## molybdenum monocarbide (space group P-6m2), Ge at the Mo position (Ge_Mo), element-rich limits at μi = μi(pure element) or where a vacancy formation energy reaches zero, other compounds neglected
PBEsol on r2SCAN geometries results
remark: not checked against measurements
dissolution energy of Ge from bulk Ge (Mo-rich): 4.95 eV
dissolution energy of Ge from bulk Ge (C-rich): 4.50 eV

## wurtzite ZnO doped with 25% Mn on the cation sites, relaxed lattice parameters and positions (zero stress), one Zn36Mn12O48 SQS, no configurational averaging
r2SCAN+rVV10 results
remark: an electronic state is unsure
volume per cation: 24.12 Å³
c/a: 1.607
average internal structural parameter u: 0.3804
total magnetic moment of the cell (spin only, ferromagnetic initialization): 60 μB

## H-covered Ge(110) with one adatom bound to each topmost Ge, etch step (*Ge)(*GeH)GeF2 + HCl(g) → (*GeH)GeClF2 + *GeH (HCl breaking the Ge-Ge back bond; once the site has reacted with 1 HF), 1.36 nm² slab model
transition-state theory on r2SCAN+rVV10 results
remark: this method missed its lab check on barriers
log10 of the forward rate per vacant site (s⁻¹) from the gas at a reactant partial pressure of 1 Torr and 25 °C: -22.4
log10 of the forward rate per vacant site (s⁻¹) from the gas at a reactant partial pressure of 1 Torr and 250 °C: -11.5
log10 of the forward rate per vacant site (s⁻¹) from the gas at a reactant partial pressure of 1 Torr and 600 °C: -5.6
log10(k/s⁻¹) for barrier crossing from the adsorbed state at 25 °C: -17.3
log10(k/s⁻¹) for barrier crossing from the adsorbed state at 250 °C: -4.6
log10(k/s⁻¹) for barrier crossing from the adsorbed state at 600 °C: 2.1

## tetragonal strontium titanium oxide, Hg at the Ti position (Hg_Ti), overall spin moment 0 μB when the defect charge is +2, 1 μB when it is +1
DD-r2SCAN + one-dimensional multiphonon theory with HSE06 coupling results
remark: one charge is never the lowest (negative U); depends on the cell's size; may include a distortion of the host itself; other routes probably dominate; such values missed their lab check badly, and real capture can be far faster
hole capture cross-section σp at 300 K via direct multiphonon emission, defect charge q = +1 before capture: 7.1e-18 cm²

## Bi3SbTe6 (space group R-3m), interstitial Cu, an ordered alloy, in the growth that favours it most, with chemical potentials relative to the elements of 0 eV for Cu
r2SCAN+rVV10 with HSE06 band edges results
remark: a lower state may be missing; not checked against measurements
E_f(q = +1, EF = E_VBM): 0.17 eV
E_f(q = -1, EF = E_VBM): 1.66 eV
energy of defect formation with the Fermi level at the gap centre: 0.52 eV

## hexagonal La2O3(0001) with no adsorbates, etch step CH3F(g) → CH3 (on 1 O) + F (on 3 La), with the surface's La-O formed (CH3F breaking its C-F bond), 1.20 nm² slab model
r2SCAN+rVV10 results
remark: charges from the smooth valence density
net charge of the gas-derived atoms at the transition state from Bader analysis: -0.26 e
sum of the Bader charges of the atoms from the gas phase (products adsorbed): -0.29 e

## amorphous multicomponent oxide with In, Ga and Zn cations in a mole ratio of 2:3:1, O atom (bonded to 2 In and 1 Ga; 3.44 Å from the defect) at interstitial H (charge -1; as H on metal; nearest metals In at 1.9 Å, In at 1.9 Å, In at 2.8 Å, Ga at 3.0 Å and Ga at 3.1 Å)
HSE06 on r2SCAN geometries results
remark: such values missed their lab check; a learned potential made the glass; usually not the lowest form at this charge; includes a lasting rearrangement of the glass
C_Q(¹⁷O): 5.34 MHz

## adsorbate-free Mo(110), surface Mo atom (bonded to H and 10 Mo; level with the adsorbate-free surface's top heavy atom) beside intact adsorbed Ta(NtBu)(NEt2)3, surface coverage 0.65 nm⁻²
RPBE ΔSCF on r2SCAN+rVV10 geometries results
remark: its lab check passed, but had no case like this
EB(Mo 3d5/2) (EF = 0, calibrated to one experimental line): 227.62 eV
Mo 3d5/2 relative binding energy (substrate line set to zero): -0.27 eV

## complex of IrH(CO)4 with atomic chlorine that precedes the gas-phase abstraction yielding Ir(CO)4 and HCl, 2S+1 = 2
ωB97M-V//ωB97X-D3(BJ) results
remark: not checked against measurements; strong spin-orbit coupling is left out
H(298 K) − ΣH(free reactants, 298 K): -93.3 kJ mol⁻¹

## gaseous PtH, name: platinum monohydride
binary-encounter-Bethe (BEB) theory on G0W0 levels//ωB97X-D3(BJ) results
remark: not checked against measurements
total electron ionization cross section at 70 eV: 8.52 Å²
total electron ionization cross section at 100 eV: 8.18 Å²
total electron ionization cross section at 200 eV: 6.49 Å²
total electron ionization cross section at 500 eV: 3.85 Å²
total electron ionization cross section at 1000 eV: 2.34 Å²

## aluminum nitride, complex formed by Sc at the Al position and an interstitial H atom (Sc_Al–H_i), net charge +1 e
DFT-r2SCAN results
N Bader charge (mean of 2 atoms, 3.3 Å from defect centre): -2.39 e
Al Bader charge (mean of 3 atoms, 3.9 Å from defect centre): 2.40 e

## gaseous Hf(NiPr2)(OMe)3, name: (diisopropylamido)trimethoxohafnium
ωB97M-V//ωB97X-D3(BJ) results
N 2p character of the orbital vacated on vertical ionization: 69 %
C 2p character of the orbital vacated on vertical ionization: 11 %
Hf 5d character of the orbital vacated on vertical ionization: 6 %
H 1s character of the orbital vacated on vertical ionization: 6 %
hole-orbital RMS radius (vertical ionisation): 1.7 angstrom